Computed values

Hf2InN (hafnium indium nitride) (R3m)
functional: r²SCAN
phonon resistivity ρph perpendicular to c at T = 300 K: 19.54 μΩ-cm
phonon-limited electrical resistivity ρc at 300 K: 46.32 μΩ-cm
EPC constant λ: 0.352
electron MFP at 300 K: 7.250 nm

B2 MnPd (Pm-3m), -2.4% biaxial strain in the (001) plane
functional: HSE06
remark: not the ground state
calculated band gap: 0.00 eV
experimental value: unstrained MnPd (P4/mmm): band gap 0 eV (metallic, no gap)

Cd3Zn4Se7 (cadmium zinc selenide) (R3m)
functional: PBEsol
ΔHf: -0.60 eV atom⁻¹

Ca2GeSe3 (P-3m1)
functional: r²SCAN
ΔHf: -1.55 eV atom⁻¹

Ba2GeO4 (barium orthogermanate) (Fddd), on the lattice of Ba2SiO4
functional: HSE06
calculated band gap: 5.53 eV

AgAl2LiSe3Te (P1)
functional: r²SCAN
frequency of the lowest Γ-point optical mode (negative values denote imaginary frequencies): 44.83 1/cm
direction-averaged optical dielectric constant: 5.641
directionally averaged long-wavelength refractive index: 2.375

Ni4GeSi (P4/mmm)
functional: PBEsol
remark: doubtful
electronic DOS in a window of about ±0.2 eV centered on the Fermi energy: 0.399 states/eV per atom

CdTiO3 (cadmium titanium oxide) (R3c)
functional: optB88-vdW
ΔHf: -2.52 eV atom⁻¹
experimental value: CdTiO3 (α): formation enthalpy -294.42 kcal/mol (298 K)

AgHg2AlS4 (I-42m)
functional: PET-OMat-S+D3(BJ) (machine-learned potential)
ΔHf: -0.50 eV atom⁻¹

L12 GeNi3, -4.5% biaxial strain in the (111) plane, other dimensions held
functional: LDA
remark: doubtful: the average over energy may be far from the value at the Fermi level itself, and can even change the other way
electronic DOS in a window of about ±0.2 eV centered on the Fermi energy: 0.489 states/eV per atom

Cs2NaAlH6 (cesium sodium aluminum hydride) (Fm-3m)
functional: r2SCAN+D3(BJ)
static k value: 8.5

ordered Sn0.5Si0.5O2 (Cmmm), +3% biaxial strain in the (010) plane
functional: WC
average volume per atom: 10.7 Å³ per atom

Sr3Ga2SnSi (strontium gallium tin silicide) (Imm2), +1.5% shear strain between [001] and [100]
functional: r²SCAN
nearest-neighbor distance averaged over all atoms: 2.876 angstrom
minimum distance from Sn to its nearest neighbors: 2.660 angstrom
d_max from Sn to its first coordination shell: 2.671 angstrom

LaPtBiO6 (lanthanum platinum bismuth oxide) (P312)
functional: LDA
elastic stiffness c33: 146.0 GPa
elastic stiffness c44: 62.35 GPa
Poisson's ratio (Voigt–Reuss–Hill average): 0.343
longitudinal wave velocity of the polycrystalline aggregate: 4.986 km/s
shear sound speed (polycrystalline): 2.439 km/s
elastic-constant Debye temperature TD: 337.6 K

PtAlSi (platinum aluminum silicide) (F-43m)
functional: SG4
remark: without LO-TO splitting
highest optical phonon frequency at Γ: 303 1/cm

ZrGe (zirconium monogermanide) (Fm-3m)
functional: r²SCAN
electronic DOS in a window of about ±0.2 eV centered on the Fermi energy: 0.217 states/eV per atom
average vF: 5.073 10⁵ m/s
shear modulus (VRH average): 54.31 GPa
VRH Young's modulus: 141.0 GPa
elastic stiffness c11: 267.1 GPa
elastic stiffness c12: 40.83 GPa

AlAsSeSi (P3m1)
functional: rSCAN
hole conductivity effective mass (directional harmonic mean): 0.430 m_e

AlP (P42/mnm)
functional: HSEsol
calculated band gap: 2.43 eV
experimental value: AlP (zinc blende, F-43m): band gap 2.43 eV (298 K)

MgBeSi2As4 (I-4)
functional: r²SCAN
electron effective mass m*: 0.38 m_e

Nb2PdSi2 (Immm), +0.75% uniaxial strain along [100]
functional: PBEsol
average volume per atom: 15.0 Å³ per atom

YScV2O8 (yttrium scandium vanadium oxide) (I-4m2)
functional: PET-OMAD-S (machine-learned potential)
shear modulus (VRH average): 50.53 GPa
VRH Young's modulus: 135.4 GPa
frequency of the highest optical mode at Γ in the computed cell: 917.0 1/cm
mixing enthalpy with respect to I41/amd YVO4 and I41/amd ScVO4: 14.24 meV atom⁻¹
Poisson's ratio (Voigt–Reuss–Hill average): 0.340
longitudinal wave velocity of the polycrystalline aggregate: 7.160 km/s

In3BAsSb3 (Pm)
functional: r2SCAN+D3(BJ)-ATM
calculated band gap: 0.00 eV

S5SeTi2Zr (P3m1)
functional: r2SCAN+rVV10
electronic DOS in a window of about ±0.2 eV centered on the Fermi energy: 0.095 states/eV per atom

intermetallic LaMn2Ga2 (I4/mmm)
functional: PBEsol
remark: not the ground state
average volume per atom: 18.2 Å³ per atom